DFT results

1. PtPdMg2Sr2Si4 (space group #21), +1.5% (100) biaxial strain: r2SCAN atomic volume 20.0 Å^3/atom
2. YGeS (space group #129): r2SCAN formation energy per atom -1.55 eV/atom